Q: What does r2SCAN give for hafnium zirconium nitride (Hf$_2$ZrN) in No. 15?
A: The formation energy is -1.03 eV/atom.

Task: estimate the r²SCAN+rVV10 result for rubidium thallium gold selenide (Rb$_3$TlAu$_6$Se$_5$) in No. 190.
Answer: bulk modulus 24 GPa

Task: estimate the RPA, on RPBE's structures result for the (001) surface of niobium telluride (Nb$_3$Te$_2$) in No. 139 (sites: 1).
Answer: adsorption energy of Cl in the RPA 0.34 eV

Task: estimate the r²SCAN+rVV10 result for BaS2 in I4/mcm.
Answer: shear modulus 22 GPa and Young's modulus 57 GPa

Task: estimate the r²SCAN+rVV10 result for CrGeTe$_3$ in No. 148.
Answer: exfoliation energy 18.29 meV/Å²

Task: estimate the r²SCANh result for Sc$_{18}$Mo$_2$O$_{30}$(SO$_6$) in No. 147.
Answer: volume 11.0 Å³/atom

Q: What does the study of adsorption in HSE06+D4 (starting from r²SCAN's structures) give for the (001) surface of WTe$_3$O$_{12}$ in No. 2?
A: The adsorption energy of OH by HSE06+D4 is 1.79 eV.

Task: estimate the r2SCAN result for the (114) surface of Rh2ZrGa in I4/mmm.
Answer: work function 3.94 eV

Task: estimate the r²SCAN+rVV10 result for platinum indium niobium oxide (PtIn$_{16}$Nb$_{15}$O$_{48}$) in No. 146.
Answer: density 5.35 g/cm³, energy above competing phases 177 meV/atom, cohesive energy 5.80 eV/atom and states at Fermi level 0.05 per eV per atom

Q: What does r2SCAN give for the (10-11) surface of Hf3GeC2 in P63/mmc?
A: The surface energy is 2.23 J/m2.

Q: What does r2SCAN give for the (100) surface of LaSbO$_4$ in No. 14?
A: The surface energy is 0.90 J/m2.

Q: What does G0W0@r²SCAN give for Al$_2$GeSe in No. 122 (start: r²SCAN)?
A: The least direct gap by G0W0 from r2SCAN is 2.30 eV and the excess of the least direct gap over the band gap by G0W0 from r2SCAN is 0.19 eV.

Task: estimate the HSE06 result for Ba$_7$SrNb$_4$V$_4$O$_{24}$ in No. 121.
Answer: largest atomic moment 1.50 μB, magnetisation 0.00 T and lead of parallel spins over the best other order -17 meV per magnetic atom

Task: estimate the r²SCAN+U result for CeMn₂Ge₄O₁₂ in P4/nbm, tetragonal.
Answer: formation energy -2.25 eV/atom

Task: estimate the r2SCAN result for KLaSiO$_4$ in No. 14 (without spin polarization).
Answer: volume 13.9 Å³/atom

Task: estimate the the study of a defect in DD-RSH-CAM (with r²SCAN+rVV10's lattice and size correction) result for lithium at an interstitial site in InSeS in No. 14.
Answer: defect's donor level by DD-RSH-CAM, below the conduction-band bottom 1.12 eV, defect's acceptor level by DD-RSH-CAM, above the valence-band top 1.36 eV and defect's deepest level by DD-RSH-CAM, from the nearer band edge 1.12 eV

Q: What does r²SCAN+rVV10 give for the (100) surface of ErAsSe in Pnma (remark: 4f levels left out)?
A: The ionization potential is 5.86 eV.

Task: estimate the r²SCAN, against HSE06's band edges result for substitutional lithium on the zinc site in zinc indium gallium oxide (ZnInGaO$_4$) in No. 160.
Answer: defect's donor level, below the conduction-band bottom 2.45 eV, defect's deepest level, from the nearer band edge 0.82 eV, defect's acceptor level, above the valence-band top 0.82 eV, defect's classical barrier to capture 0.53 eV and peak energy of the acceptor's emission 1.34 eV

Q: What does the study of adsorption in HSE06 (starting from r²SCAN's structures) give for the (001) surface of zirconium sulfide (ZrS) in No. 129 (slab: large)?
A: The adsorption energy of H by HSE06 is 0.14 eV.

Q: What does r2SCAN give for MgZr$_2$Ga$_2$ intermetallic in No. 127?
A: The shear modulus is 69 GPa and the Young's modulus is 171 GPa.

Q: What does PBEsol give for SrCa$_3$Ni$_4$(SO$_4$)$_8$ in No. 5?
A: The largest atomic moment is 1.58 μB, the magnetisation is 0.00 T and the lead of parallel spins over the best other order is -9 meV per magnetic atom.

Q: What does r2SCAN give for calcium manganese ruthenium oxide (Ca$_{24}$MnRu$_5$O$_{36}$) in No. 147?
A: The calculated band gap is 0.54 eV.

Q: What does r2SCAN give for strontium zinc telluride (SrZn$_2$Te$_3$) in No. 9?
A: The electronic permittivity by r2SCAN is 7.08.

Task: estimate the r2SCAN result for technetium manganese germanide (TcMn$_4$Ge$_3$) in No. 162.
Answer: shear modulus 62 GPa and Young's modulus 160 GPa

Q: What does HSE06 give for Ca2TaMoO6 in P21/c?
A: The largest atomic moment is 1.63 μB, the magnetisation is 0.00 T and the lead of parallel spins over the best other order is -27 meV per magnetic atom.

Task: estimate the r²SCAN+rVV10 result for SiSe in Pmna.
Answer: formation energy -0.31 eV/atom

Task: estimate the r2SCAN result for a neutral oxygen vacancy defect in titanium ruthenium oxide (TiRuO$_4$) in No. 65.
Answer: change of the net moment by a vacancy 0.01 μB

Q: What does r2SCAN give for uranium nickel germanide (UNi$_6$Ge$_4$) in No. 187?
A: The largest atomic moment is 2.26 μB, the magnetisation is 0.27 T and the size of the spin polarisation at Fermi level is 37 %.

Q: What does r2SCAN give for YHf3BN3 in Pm-3m?
A: The formation energy is -1.68 eV/atom.

Task: estimate the r²SCAN+rVV10, against HSE06's band edges result for Sb on Ge's site in β-GeS2 in P21/c.
Answer: defect's donor level, below the conduction-band bottom 1.87 eV, defect's acceptor level, above the valence-band top 2.14 eV, defect's deepest level, from the nearer band edge 1.60 eV, peak of the defect's emission 1.19 eV and defect's classical barrier to capture 0.51 eV

Task: estimate the r²SCAN+rVV10 result for the (11$\bar{2}$0) surface of CdGaSbS in No. 160.
Answer: semilocal electron affinity 4.35 eV and semilocal ionisation energy 4.87 eV

Task: estimate the r2SCAN result for Mg$_3$Pt$_4$Ga intermetallic in No. 139.
Answer: bulk modulus 153 GPa